{"formula": "K₂PdH₄", "sg": "I4/mmm", "case": "V_H⁰ center (2-fold site), 35-atom supercell, referenced to the pure elements", "xc": "PET-OMat-S (machine-learned potential)", "formation enthalpy [eV]": 0.09}
{"formula": "HfZrSn2O8", "sg": "Pmm2", "xc": "DFT (PBEsol)", "enthalpy of formation [eV atom⁻¹]": -2.41}
{"formula": "β-TaNO", "sg": "P21/c", "case": "(010) surface, 10.1 Å film", "xc": "HSE06@PBE", "IP [eV]": 3.93}
{"formula": "HfTi₃", "sg": "P6₃/mmc", "case": "(0001) facet, film thickness 9.3 Å", "xc": "DFT (r2SCAN)", "specific surface energy [J m⁻²]": 2.10}
{"formula": "TaTiSi₂", "sg": "Cmmm", "case": "(100) facet, film thickness 5.4 Å", "xc": "PW91", "remark": "doubtful: it includes the strain energy of another functional's geometry", "specific surface energy [J m⁻²]": 1.95}
{"formula": "NbSi₂C₃", "sg": "P3m1", "xc": "DFT (PBEsol)", "N(E) within ~0.4 eV of EF [states/eV per atom]": 0.304}
{"formula": "IrRhAl₂", "sg": "P4/mmm", "xc": "PET-MAD-S 1.6 (machine-learned potential)", "enthalpy of formation [eV atom⁻¹]": -1.10}
{"formula": "InCu₃O₂", "sg": "R3̄m", "case": "(0001) facet, film thickness 13.0 Å", "xc": "DFT (PBEsol)", "IP [eV]": 4.33}
{"formula": "Pb₈TeSSe₆", "sg": "P2/m", "xc": "hybrid DFT (HSE06)", "remark": "doubtful: it includes the strain energy of another functional's geometry", "alloy formation enthalpy from the R3̄m parent compounds Pb₄SSe₃ and Pb₄TeSe₃ [meV per atom]": 7.591}
{"formula": "K₃Au₃Sb₂", "sg": "R3̄m", "case": "Cd_Au center, sublattice concentration 1/12", "xc": "DFT-LDA", "remark": "doubtful: it includes the strain energy of another functional's geometry", "ΔE_sub [eV]": 0.38}
{"formula": "SrInAl₂Sb", "sg": "P3m1", "case": "(112̄0) facet, film thickness 4.5 Å", "xc": "DFT (PBEsol)", "average nearest-neighbor distance ⟨dNN⟩ [Å]": 2.821, "film thickness measured between the outermost atomic centers [Å]": 3.217, "minimum nearest-neighbour distance [Å]": 2.690}
{"formula": "copper indium oxide", "sg": "P6₃/mmc", "xc": "DFT (r2SCAN)", "calculated largest spacing between adjacent energy levels near the Fermi level [eV]": 0.860, "calculated energy gap between occupied and unoccupied states [eV]": 0.860}